At the transition-state theory on rev-vdW-DF2//r²SCAN+rVV10 level, the reaction O-[C4H12NSi]* + MoO2Cl2 → O-MoOCl2(O[C4H12NSi])* at a full inhibitor layer of bis(dimethylamino)dimethylsilane (bound by SiMe2(NMe2)2 + H* → SiC4H12N* + C2H7N; 1.7 per nm²) on amorphous HfO2 surface bearing 6.7 OH groups per nm² (A = 1.19 nm², P = 10 Pa) (remark: not checked against measurements; an unconfirmed saddle; one patch of a glass that a learned potential made; with estimated vibrations) shows a log10[k(400 °C)/s⁻¹] for the adsorbed precursor state reacting of -4.3. At the transition-state theory on optB88-vdW//r²SCAN+rVV10 level, the reaction Si-H* + Hf(MeCp)2Me(OMe) → Si-Me* + HfH(MeCp)2(OMe) (Hf(MeCp)2Me(OMe) = methoxo(methyl)bis(methylcyclopentadienyl)hafnium) on Si(110) slab with one H adsorbed on each Si atom of the top layer (A = 1.25 nm², P = 10 Pa) (remark: r2SCAN+rVV10 missed its lab check on sticking probabilities; with estimated vibrations) shows a log10[k(250 °C)/s⁻¹] for the adsorbed precursor state reacting of -8.2. According to transition-state theory on optB88-vdW//r²SCAN+rVV10, the reaction [C2H3O2]* + HfCp(OMe)3 → OMe* + [C2H3O2]Hf(C5H5)(OMe)2* (HfCp(OMe)3 = (cyclopentadienyl)trimethoxohafnium) at a full inhibitor layer of acetic acid (bound by AcOH → C2H3O2* + ½ H2; 7.4 per nm²), less one molecule per cell, on bare W(110) (1.48 nm² cell, gas at 10 Pa) (remark: not checked against measurements; from a constrained structure, not a true saddle; with estimated vibrations) has a log10[k(250 °C)/s⁻¹] for the adsorbed precursor state reacting of -39.1. According to transition-state theory on optB88-vdW//r²SCAN+rVV10, the reaction [C4H11O3Si]H* + HfCl4 → [C4H11O3Si]HfCl3* + HCl at a full inhibitor layer of butyltrihydroxysilane (bound by Si(nBu)(OH)3 → SiC4H11O3* + ½ H2; 5.1 per nm²) on bare Ru(0001) (1.57 nm² cell, gas at 10 Pa) (remark: not checked against measurements; with estimated vibrations) has a log10[k(250 °C)/s⁻¹] for the adsorbed precursor state reacting of -0.1. At the transition-state theory on rev-vdW-DF2//r²SCAN+rVV10 level, the reaction [C2H3O2]* + RuCpEt(CO)2 → [C2H3O2]Ru(C5H5)Et(CO)* + CO (RuCpEt(CO)2 = dicarbonyl(cyclopentadienyl)(ethyl)ruthenium) at a full inhibitor layer of acetic acid (bound by AcOH + OH* → C2H3O2* + H2O; 3.4 per nm²) on amorphous SiO2 with 4.1 OH per nm² (1.45 nm² cell, gas at 10 Pa) (remark: not checked against measurements; an unconfirmed saddle; one patch of a glass that a learned potential made; the slab has a lower form; with estimated vibrations) shows a log10[k(250 °C)/s⁻¹] for the adsorbed precursor state reacting of -10.3. At the transition-state theory on HSE06-D3(BJ)//r²SCAN+rVV10 level, the reaction MoO2Br* + H2 → MoHOBr(OH)* on O-MoO2Br*-bearing amorphous WO3 surface (4.1 OH per nm², representing native WOx) formed by O-H* + MoO2Br2 → O-MoO2Br* + HBr (A = 1.46 nm², P = 10 Pa) (remark: not checked against measurements; one patch of a glass that a learned potential made; with estimated vibrations) shows a log10[k(250 °C)/s⁻¹] for the adsorbed precursor state reacting of -3.2. According to transition-state theory on optB88-vdW//r²SCAN+rVV10, the reaction [C6H6N]* + Mo(MeCp)(CO)2(NO) → [C6H6N]Mo(MeCp)(CO)(NO)* + CO (Mo(MeCp)(CO)2(NO) = dicarbonyl(methylcyclopentadienyl)(nitrosyl)molybdenum) at a full inhibitor layer of aniline (bound by aniline → C6H6N* + ½ H2; 4.5 per nm²), less one molecule per cell, on clean TiN(100) (A = 1.78 nm², P = 10 Pa) (remark: not checked against measurements; from a constrained structure, not a true saddle; its electronic state is in doubt; with estimated vibrations) has a log10[k(250 °C)/s⁻¹] for the adsorbed precursor state reacting of -4.8. According to transition-state theory on HSE06-D3(BJ)//r²SCAN+rVV10, the reaction MoCp2H2 → MoH(C5H5)2* + H* (MoCp2H2 = bis(cyclopentadienyl)dihydridomolybdenum) on amorphous MoO3 slab with a surface OH density of 4.1 per nm², modeling the native oxide on molybdenum (A = 1.46 nm², P = 10 Pa) (remark: r2SCAN+rVV10 missed its lab check on sticking probabilities; one patch of a glass that a learned potential made; the path was followed in a higher electronic state) has a log10[k(250 °C)/s⁻¹] for the adsorbed precursor state reacting of -1.8, a log10(k_rev/s⁻¹) at 250 °C of 11.5 and a log10 of forward reaction events per site per second at 250 °C, disregarding the reverse reaction of -1.8.